First-principles data

cubic CoGe2 (cobalt digermanide) (Fm-3m, #225) | r2SCAN with the coupling to phonons | γ (r2SCAN, with SOC correction if any) 4.64 mJ/(mol K²)
triclinic DyPSe4 (P-1, #2) | Boltzmann equation in the hybrid HSE06+D3 (remark: relaxed again to a c axis 16% shorter than its try's) | κ_ph anisotropy ratio (max/min, 300 K, HSE06-BTE) 2.30 | wave-like tunneling fraction of κ_L at 300 K from the Boltzmann transport equation with HSE06 5.66 % | average fractional linewidth Γ/ω at T = 300 K from the HSE06 phonon BTE 1.62 % | smallest eigenvalue of the HSE06 κ_l tensor at 300 K 0.96 W/m-K | average lattice thermal conductivity at 300 K from the Boltzmann transport equation (HSE06) 1.66 W/m-K
trigonal La3Ga5SiO14 (LGS) (P3, #143) | r2SCANh (remark: without LO-TO splitting) | highest Γ-point phonon frequency 972 1/cm
orthorhombic Al6Fe (Cmcm, #63) | r²SCAN | magnetic moment per atom 0.0 μ_B/atom
cubic NiFe3 (Fm-3m, #225), transition: Curie | r2SCAN linear response | mean-field Curie temperature from linear-response theory 2301 K | Weiss constant θ from linear-response J_ij 1981 K | magnon bandwidth from linear-response theory 792 meV
monoclinic ThRbF5 (C2/c, #15) | r²SCAN | magnetic moment per atom 0.0 μ_B/atom
Ba4ZnO (Cmcm) | r²SCAN | maximum local moment m_max 0.25 Bohr magnetons | saturation magnetization 0.00 T | Fermi-level spin polarization magnitude 0.00 %
orthorhombic Bi3Rh2Ca3 (Cmcm, #63) | r²SCAN | cell volume per atom 26 A^3/atom
ZrGe (Pnma) | r²SCAN | cell volume per atom 19 A^3/atom
monoclinic Cs4P2Se9 (C2/c, #15), (0 2 1) surface plane | r2SCAN+rVV10 | E_surf 0.2 J/m2
orthorhombic MnSmSi2 (Cmcm, #63) | r²SCAN | compression modulus 89 GPa
Sr3Ga8 (Immm) | r²SCAN | compression modulus 51 GPa
tetragonal Tl2ZnSc3 (P4/mmm, #123) | r²SCAN (remark: the magnetic order is undecided) | magnetic moment per atom 0.1 μ_B/atom
tetragonal Pd4CaTe2 (P4_2/mnm, #136), compare: mixture | LDA | LDA equilibrium volume 18.65 A^3/atom | E_form calculated within the LDA -0.659 eV atom⁻¹
tetragonal NaCeMo2O8 (sodium cerium double molybdate) (I-4, #82) | r2SCAN+U | formation energy -2.5 eV atom⁻¹
tetragonal BeCN2 (I-4m2, #119) | r2SCAN+rVV10 | compression modulus 129 GPa
MAX-phase InZr2N | r²SCAN | r2SCAN resistivity of a square wire of width 8 nm at 300 K, including any spin-orbit correction 48.5 uOhm cm | Drude relaxation time at 300 K (r2SCAN, with any spin-orbit correction) 11.1 fs | ρ_ph(77 K) from Ziman's formula (r2SCAN, with any SOC correction) 4.00 uOhm cm | plasma frequency (r2SCAN, with any SOC correction) 3.74 eV | r2SCAN phonon-limited temperature coefficient of resistivity α at 300 K with any correction for spin-orbit coupling 0.395 % per K | resistivity anisotropy ρ_max/ρ_min 1.10
orthorhombic Au4CaSi2 (Cmmm, #65) | r²SCAN | magnetic moment per atom 0.0 μ_B/atom
tetragonal MgTl2SiTe4 (I-42m, #121) | r²SCAN | formation energy -0.5 eV atom⁻¹
monoclinic Ir2Er5O12 (C2/m, #12) | r²SCAN (remark: 4f moments left out; the magnetic order is undecided) | magnetic moment per atom 0.2 μ_B/atom
monoclinic HgAg2SiSe2S2 (C2, #5) | G0W0@r2SCAN (with r2SCAN's spin-orbit coupling added) | calculated lowest direct G₀W₀ quasiparticle gap including SOC 1.45 eV | calculated minimum direct gap minus fundamental gap from G0W0 with spin-orbit coupling 0.14 eV
Ga27As25N2 (P1) | r²SCAN | ε(0) 15
ZnAl2Se4 (I-4) | r²SCAN | largest principal value of the r2SCAN BTE lattice thermal conductivity tensor at 300 K 10.68 W/m-K
cubic Ir3MoHf4 (Im-3m, #229), spin-orbit: if heavy | the bands' velocities (r2SCAN, with PBEsol's spin-orbit correction) | plasma frequency (r2SCAN, with any SOC correction) 4.86 eV
rhombohedral Sb3SiSe6 (R3, #146) | rev-vdW-DF2 | density ρ 5.04 g/cm^3 | energy relative to the most stable decomposition products 165 meV atom⁻¹ | D(E_F) 0.29 per eV per atom
NbMo3 (Immm) | r²SCAN | magnetic moment per atom 0.0 μ_B/atom
tetragonal AlNdCaO4 (I4mm, #107) | the Bethe-Salpeter equation (on r2SCAN's bands, from G0W0's gap) (remark: 4f levels left out) | calculated lowest dipole-allowed excitonic transition energy (using the G_0W_0 gap) 5.73 eV
ErMoO4Br (P-1) | r²SCAN | largest principal value of the r2SCAN BTE lattice thermal conductivity tensor at 300 K 1.62 W/m-K
rock-salt baria (Fm-3m, #225) | r²SCAN | formation energy -2.8 eV atom⁻¹; vs lab value: formation enthalpy = -558.1 kJ/mol (cubic, 293 K)
Ga4S (I4/m), (301) surface | r2SCAN+rVV10 (remark: perhaps lowered by a distortion) | E_surf 0.1 J/m2
MnTa2S4 (P-3m1) | r2SCAN+rVV10 | calculated E_g 0.0 eV
cubic ordered BeTe0.75Se0.25 (P-43m, #215) | r2SCAN+rVV10 | formation energy -0.6 eV atom⁻¹